DFT results

At the HSE level, a complex of an interstitial lithium atom and a carbon-on-oxygen substitution in monoclinic gallium sesquioxide (charge 0, spin 1/2, on the O site with 4 Ga at a mean 2.01 Å, about C1 symmetry, nucleus: Ga with 5 O at 1.89 to 2.14 Å, 1 C at 2.00 Å and 1 Li at 2.27 Å, 2.0 Å from the atom with the most spin) (remark: this charge is never the stable one) shows an e²qQ/h for ⁶⁹Ga of -52.2 MHz, a η$_{EFG}$ of 0.21, a spin density integrated over the atom's Voronoi cell of -0.002 electrons, a N$_s$↑ − N$_s$↓ in the atom's PAW sphere of -0.006 electrons, a local p-channel spin population (PAW-sphere projection) of -0.004 electrons and a d-orbital spin population in the atom's PAW sphere of 0.003 electrons.
According to PBE0-D3(BJ), the gas-phase reaction SnCp2 + H2O → SnCp(OH) + CpH (remark: not checked against measurements; the barrier from the reactants' complex may be much higher) has an entropy of activation at 298 K and 1 bar (elementary step, from separated reactants) of -161 J/(mol K).
At the HSE06 ΔSCF on r2SCAN geometries level, Ga on Si's site next to interstitial K in alpha-quartz SiO2 [P3221] (charge 0, atom: K with 8 O at 2.38 to 3.09 Å, 1 Ga at 2.98 Å and 1 Si at 2.98 Å, part of the defect) (remark: such values missed their lab check, which had only other elements) shows a K 2p binding energy minus that of interstitial potassium in charge state +1 of -1.08 eV.
At the r2SCAN on r2SCAN+rVV10 geometries level, a Cl atom (bonded to Ta) of intact adsorbed TaCl5 on bare GaN (10$\bar{1}$0) substrate (surface coverage 1.01 nm⁻²) (remark: partly dissociated, with a bond stretched by over 18%) shows a ground-state QTAIM charge of Cl of -0.52 e, a Bader charge of Cl with the core hole (hole charge included) of 0.10 e and a Bader electrons gained by the adsorbate upon core-hole creation (overestimates the charge transfer) of 0.41.
According to rev-vdW-DF2, the reaction CH2NC* → CHNC* + H* on Al/Ru-terminated RuAl(110) (remark: not checked against measurements) has a reaction energy at infinite separation of the adsorbed species of -0.15 eV.
At the HSE level, aluminum on the zirconium site near the interface of a-ZrO$_2$ on a-Al$_2$O$_3$ (at a depth of 0.7 Å in amorphous ZrO$_2$ from interface 1, 7-fold coordinated by O) (remark: one site in one model) shows a spin-only total magnetic moment of the supercell, charge state -1 of 0.00 μB, a d$_{min}$ of the Al atom (bond to O, q = -1) of 1.782 angstrom and an intrinsic atomic orbital (IAO) partial charge of Al in charge state -1 of 1.24 e.
According to r2SCAN+rVV10, a free-standing (100) film of 6 cation layers cut from non-polar orthorhombic (Pbcn) Hf0.5Zr0.5O2 (indexed on a 4.9 × 5.7 × 5.2 Å cell, Hf and Zr in alternate planes, with 1 × (O replaced by NH) on each face per 30 Å² cell) (remark: not checked against measurements; it may have no barrier to the lower form; only metastable) has a mean d(M–N_4c) at the surface of 2.17 angstrom, a mean Bader charge of 4-coordinate nitrogen at the surface of -1.73 e, a mean d(M–O_2c) at the surface of 2.00 angstrom, a mean Bader charge of 2-coordinate oxygen at the surface of -1.25 e, a mean d(M–O_3c) at the surface of 2.13 angstrom and a mean Bader charge of 3-coordinate oxygen at the surface of -1.35 e.
At the ωB97M-V//ωB97X-D3(BJ) level, the gas-phase ligand-exchange reaction WOCl$_4$ + In(CH$_3$)$_3$ → WO(CH$_3$)Cl$_3$ + In(CH$_3$)$_2$Cl (remark: not checked against measurements) shows a TS enthalpy at 298 K relative to separated reactants (singlet pathway, step 2 of 2) of -32.4 kJ/mol.
According to r²SCAN, Cu_i near the a-Al$_2$O$_3$/a-InGaZnO$_4$ interface (within amorphous InGaZnO$_4$, 1.2 Å off interface 1, attached to 4 O in charge state q = +3, to 3 O in charge state q = +1) (remark: one site in one model; not converged with the cell's size) has a Hubbard U of the defect level, U_eff, with q = +2 as the middle charge state of 1.38 eV.
At the PBEsol ΔSCF on r2SCAN geometries level, an antimony–gallium divacancy in zinc blende gallium(III) antimonide (charge 0, atom: Sb with 3 Ga at 2.63 to 2.65 Å, 2.3 Å from the defect) (remark: such values missed their lab check, which had only other elements; one k-point can split like atoms by about 0.3 eV) shows a Sb 3d core-level shift relative to the perfect crystal of -0.53 eV.
According to one-shot HSE06 on r2SCAN+rVV10 orbitals and geometries, a polar o-phase (Pca21) Hf$_{0.5}$Zr$_{0.5}$O$_2$ (001) film with 6 layers of metal ions and vacuum on both sides (polar c axis, alternate Hf and Zr layers, 1 × 2 in-plane cell, OH⁻/H⁺ passivation (2 of each, OH⁻ on the positive face, H⁺ on the negative face), 1 Ca-for-Hf substitution and 1 O vacancy per 53 Å² cell, dopants in the outermost cation plane at the positive face) (remark: not checked against measurements; includes a lasting rearrangement of the host) has a solution energy per calcium atom from rock-salt CaO, releasing monoclinic HfO$_2$ of -0.652 eV per Ca.
According to r2SCAN+rVV10, a shorted capacitor of wurtzite Al0.67Sc0.33N (0001) on Pt(111) and under Ti(0001) (8 cation planes thick, ordered alloy with zigzag chains of the rarer cation, fcc Pt and hcp Ti strained to fit the film, single domain, polarized away from the top interface) (remark: not checked against measurements) has a mean out-of-plane polar cation–anion off-centring in the bulk material of 0.50 angstrom.
At the HSE level, a complex of substitutional sulfur and substitutional gallium in diamond-cubic germanium [No. 227] (at the measured lattice, charge 0, spin 1/2, about C3v symmetry, nucleus: Ge with 3 Ge at 2.45 to 2.46 Å and 1 S at 2.48 Å, with the most spin, mean of 3 alike) (remark: the cell is far too small for this state; sensitive to the k-mesh; the isotropic part lacks core polarization) shows an isotropic ⁷³Ge hyperfine constant of -53.8 MHz and a uniaxial part (A∥ − A$_{iso}$)/2 of the Ge-73 hyperfine tensor of -5.27 MHz.
At the r2SCAN+rVV10 level, single Re atom on free-standing ML 1H-WSe$_2$ with an in-plane Se divacancy, both vacancies in the top face at adjacent sites (remark: this method missed its lab check) shows a −ΔE$_{ads}$ at the most stable site, relative to the free atom of 5.17 eV, an energy at the top of the pass-through barrier, relative to the atom far from the sheet of -3.55 eV, a formation energy at the most stable site, referenced to bulk Re of 2.79 eV, an energy of the penetration transition state referenced to bulk Re of 4.41 eV, a lowest-energy-site energy with respect to an adatom on the pristine monolayer of -4.34 eV and an energy of the penetration transition state referenced to the adatom on the pristine sheet of -2.73 eV.
According to HSE06-D3(BJ) on r2SCAN+rVV10 geometries, a single oxygen atom on a pristine suspended single-layer 1H-WSe$_2$ membrane (TS geometry for crossing the membrane) (remark: the highest hop lies on one face, not in the crossing) has a computed Γ-point band gap (81-atom sheet supercell) of 1.52 eV.
At the r²SCAN level, an O atom (bonded to 2 Ga and 1 Zn; 3.83 Å from the defect) at interstitial H (charge -1; as H on metal; nearest metals Zn at 1.6 Å, Zn at 1.8 Å, Zn at 2.6 Å, Ga at 2.9 Å and Ga at 3.4 Å) in amorphous In-Ga-Zn oxide (In:Ga:Zn = 1:3:6) (remark: not checked against measurements; a learned potential made the glass; usually not the lowest form at this charge; includes a lasting rearrangement of the glass; without the cell's charged background, about 0.2 eV higher per unit of positive charge; with the core hole its sign may differ) shows an initial-state ΔBE(O 1s) vs. the O mean in the defect-free film of 0.37 eV and an initial-state O 1s core-level binding energy shift relative to the same atom in the defect-free structure of 0.13 eV.